Computed values

## Y3In5S12 [P21/m], (001) surface, ending in S over InS
r2SCAN results
filled surface states above valence top: 0.40 eV
tensile surface stress averaged over directions: -0.3 N/m

## monoclinic Ca₂TeO₅ [C2/c], (1 0 0) surface, top layer Ca, then 2 O
r2SCAN results
filled surface states above valence top: 0.16 eV
tensile surface stress averaged over directions: 1.4 N/m

## rhombohedral AlFeF₆ [R3̄], (101̄4) surface, top layer F, then F and FeAlF₂
r²SCAN+U results
filled surface states above valence top: 1.59 eV
tensile surface stress averaged over directions: -0.2 N/m

## monoclinic K₄Mo₂O₆S₂·3H₂O [C2/c], (1 1 0) surface, top layer H, then O
r2SCAN results
filled surface states above valence top: 0.52 eV
empty surface states below conduction bottom: 0.19 eV
tensile surface stress averaged over directions: -0.1 N/m

## olivine-type ScLiSiO₄, (0 1 0) surface, top layer a half layer of Li, then O
r2SCAN results
filled surface states above valence top: 0.49 eV
tensile surface stress averaged over directions: -0.5 N/m

## trigonal ordered Ba₀.₅Sr₀.₅Fe₂O₄ [P3̄1m], (0001) surface, top layer a half layer of BaO₂, then 2 Fe
r²SCAN+U results
filled surface states above valence top: 0.69 eV
empty surface states below conduction bottom: 1.75 eV
tensile surface stress averaged over directions: 0.8 N/m

## strontianite (SrCO₃), (1 0 0) surface, top layer CO₃, then 2 Sr
r2SCAN results
filled surface states above valence top: 0.55 eV
tensile surface stress averaged over directions: 0.2 N/m

## rhombohedral MnSrLi₃N₃ [R3̄], (101̄1) surface, top layer Li, then N
r2SCAN results
filled surface states above valence top: 0.24 eV
empty surface states below conduction bottom: 0.71 eV
tensile surface stress averaged over directions: 1.1 N/m

## orthorhombic SnP₄O₁₁ [Cmce], (1 1 0) surface, top layer O (out of PO₂), then PO (out of PO₂) and PO₂
r2SCAN results
filled surface states above valence top: 0.11 eV
empty surface states below conduction bottom: 1.34 eV
tensile surface stress averaged over directions: 0.2 N/m

## monoclinic PrSO₄Cl [P2₁/c], (0 1 0) surface, top layer O (out of SO₂), then Cl, SO (out of SO₂), O, O, Pr, Pr, O, O and SO₂
r2SCAN results
remark: 4f levels left out
filled surface states above valence top: 0.79 eV
tensile surface stress averaged over directions: 1.4 N/m

## alpha-CaZn₂P₂O₈, (0 1 0) surface, top layer O, then Zn
r2SCAN results
filled surface states above valence top: 0.44 eV
tensile surface stress averaged over directions: -0.2 N/m

## alpha-BaZrP₂O₈, (1 0 0) surface, top layer O, then O and P
r2SCAN results
filled surface states above valence top: 1.76 eV
tensile surface stress averaged over directions: 0.3 N/m

## cubic Ta₂ZnN₄ [Fd3̄m], (1 1 0) surface, top layer a half layer of N, then a half layer of Ta, a half layer of N and ZnTaN₂
r2SCAN results
filled surface states above valence top: 0.16 eV
tensile surface stress averaged over directions: -1.9 N/m

## monoclinic Cr₅KS₈ [C2/m], (9 1 1̄) surface, top layer CrS3 (out of Cr5KS8), then KCr4S5 (out of Cr5KS8) and Cr5KS8
r2SCAN results
filled surface states above valence top: 0.12 eV
empty surface states below conduction bottom: 0.29 eV
tensile surface stress averaged over directions: 0.4 N/m

## cubic TaFeBa₂O₆ [Fm3̄m], (1 0 0) surface, top layer a half layer of Ba₂O₂, then FeTaO₄
r²SCAN+U results
filled surface states above valence top: 0.19 eV
tensile surface stress averaged over directions: 2.8 N/m

## tetragonal Cu₂O [I4₁/amd], (1 0 1) surface, top layer Cu, then Cu and O
r2SCAN results
filled surface states above valence top: 0.16 eV
tensile surface stress averaged over directions: -2.8 N/m